First-principles data

Calculations on triclinic MnNbO₃ (P1̄) with r2SCAN+U yield a nearest neighbours (Nb–O) of 1.93 Å and a nearest neighbours (Mn–O) of 2.08 Å.

With DFT (r2SCAN), we obtain for monoclinic LiUO₂(BO₃) (P2₁/c) a nearest neighbours (B–O) of 1.37 Å, a nearest neighbours (U–O) of 1.80 Å and a nearest neighbours (Li–O) of 1.96 Å.

With r2SCAN+U, we obtain for orthorhombic Ba₂MoO₄ (Immm) a nearest neighbours (Mo–O) of 1.99 Å and a nearest neighbours (Ba–O) of 2.67 Å.

With DFT (r2SCAN), we obtain for Ba3HfTi2O9 (P-3m1) a nearest neighbours (Ti–O) of 1.98 Å, a nearest neighbours (Hf–O) of 2.09 Å and a nearest neighbours (Ba–O) of 2.84 Å.

With DFT (r2SCAN), we obtain for monoclinic ordered CuGa₀.₅Al₀.₅SeS (C2) a nearest neighbours (Al–S) of 2.28 Å, a nearest neighbours (Cu–S) of 2.29 Å, a nearest neighbours (Ga–S) of 2.32 Å and a nearest neighbours (Al–Se) of 2.39 Å.

With r2SCAN+U+rVV10, we obtain for VOBr (Pmmn) a nearest neighbours (V–O) of 1.96 Å and a nearest neighbours (V–Br) of 2.52 Å.

Calculations on Ba(BF4)F (Pmn21) with DFT (r2SCAN) yield a nearest neighbours (B–F) of 1.37 Å and a nearest neighbours (Ba–F) of 2.70 Å.

Calculations on Li10N3Br (P-6m2) with DFT (r2SCAN) yield a nearest neighbours (Li–N) of 1.92 Å and a nearest neighbours (Li–Br) of 2.88 Å.